Compound	Symmetry	Functional	CIE 1976 lightness	a*	b* coordinate in CIELAB colour space	C* (CIELAB color)
Y3Mg3CuAgAl	#174	DFT (r2SCAN)	85	-3	7	7
Ba2MgAu3Sn4	#115	DFT (r2SCAN)	74	1	0.00	1
TiAl3C3	#194	DFT (r2SCAN)	60	4	4	6
Hf2ZrNi	#123	DFT (r2SCAN)	82	-3	9	10
Ti3NiIr2In2Al	#38	DFT (r2SCAN)	78	3	0.00	3
MgNbB4	#191	DFT (r2SCAN)	74	3	6	7
CaScBi2	#166	r2SCAN+rVV10	66	6	7	9
Sc3Cu3Ge2Si	#189	DFT (r2SCAN)	74	0.00	2	2
SrCu10In	#47	DFT (r2SCAN)	85	1	5	6
Mg13Al16	I-43m	DFT (r2SCAN)	94	0.00	0.00	1
PrTl	#221	DFT (r2SCAN)	83	-2	2	3
HfPd8Sb2	Immm	DFT (r2SCAN)	78	2	1	2